Within r2SCAN meta-GGA, BaPd(IO₃)₄ (P1, triclinic) is found to have a splitting of the top two valence bands of 0.03 eV. SrNiP (P6₃/mmc, hexagonal) was studied in r2SCAN meta-GGA, where its average Bader charge of Sr equals 1.38 e, its average Bader charge of Ni equals -0.25 e and its average Bader charge of P equals -1.13 e. Within r2SCAN+rVV10, C₁₃H₁₀BrN₅O₈ (P1, triclinic) is found to have a H–N nearest-neighbor distance of 1.02 angstrom, a C–H nearest-neighbor distance of 1.08 angstrom, an O–N nearest-neighbor distance of 1.23 angstrom, a C–O nearest-neighbor distance of 1.24 angstrom, a closest C–C contact distance of 1.37 angstrom and a C–Br nearest-neighbor distance of 1.88 angstrom. LaRuPd₂Al₄ (R3̄m, rhombohedral) was studied in r2SCAN meta-GGA, where its compression modulus equals 104 GPa. ordered Ba₀.₅Sr₂.₅Au₂ (C2/m, monoclinic) was studied in r2SCAN meta-GGA, where its stiffness coefficient c46 equals 6.8 GPa. NiIr2Sn4 (R-3m) was studied in r2SCAN meta-GGA, where its volume-specific absorption cross-section σ_abs/V of a small sphere in H₂O (400–700 nm) equals 15 μm²/μm³ and its volume-specific absorption cross-section σ_abs/V of a small sphere in H₂O (700–1350 nm) equals 6.2 μm²/μm³. Within r2SCAN+rVV10 shifted to the HSE06 gap, Sr₂Ag₂US₆ (C2/m, monoclinic) is found to have a calculated absorption edge offset above E_g of 0.19 eV, a direct absorption edge (α = 10 μm⁻¹) of 2.16 eV, an absorption coefficient at 589 nm from direct transitions of 5.5 per μm and an ideal PCE at 0.5 μm absorber thickness (direct transitions only) of 24.8 %. Within r2SCAN+rVV10, KInSe₂ (C2/c, monoclinic) is found to have a centroid of the occupied Se 4p PDOS (E_VBM = 0) of -1.42 eV. Within r2SCAN meta-GGA, ScHfZr₂N (P4/mmm, tetragonal) is found to have a modulus of the hafnium nuclear quadrupole coupling e²Qq/h of 3152 MHz, a highest zero-field quadrupole resonance frequency of the Hf nuclei of 676 MHz, a Zr-site V_zz of -14.0 ×10²¹ V/m², a quadrupole asymmetry parameter for zirconium of 0.00, a modulus of the zirconium nuclear quadrupole coupling e²Qq/h of 59.6 MHz and a highest zero-field quadrupole resonance frequency of the Zr nuclei of 17.9 MHz. Th2CBr3 (C2/m) was studied in r2SCAN+rVV10 shifted to the HSE06 gap, where its calculated absorption edge offset above E_g equals 0.52 eV, its direct absorption edge (α = 10 μm⁻¹) equals 1.43 eV, its absorption coefficient at 589 nm from direct transitions equals 13 per μm and its ideal PCE at 0.5 μm absorber thickness (direct transitions only) equals 4.1 %. La₃CTe (Pnma, orthorhombic) was studied in r2SCAN+rVV10, where its volume equals 28 Å³ per atom. Within r2SCAN meta-GGA, BaAu₂Ge₂ (I4/mmm, tetragonal) is found to have a N(E_F) with SOC of 0.36 per eV per atom. Rb₂NaCu₂F₇ (I4/mmm, tetragonal) was studied in HSE06 hybrid DFT, where its calculated energy band gap equals 2.7 eV. Within r2SCAN meta-GGA, CaNi₂H₆ (P6/mmm, hexagonal) is found to have a volume-specific absorption cross-section σ_abs/V of a small sphere in H₂O (400–700 nm) of 18 μm²/μm³ and a volume-specific absorption cross-section σ_abs/V of a small sphere in H₂O (700–1350 nm) of 18 μm²/μm³. SrY₂Pt₉ (R3̄m, rhombohedral) was studied in r2SCAN meta-GGA, where its average Bader volume of Sr equals 16.8 Å^3, its average Bader volume of Y equals 14.6 Å^3 and its average Bader volume of Pt equals 19.7 Å^3. Within HSE06 hybrid DFT, CH5SeSBr3 (P1) is found to have a calculated energy band gap of 0.9 eV.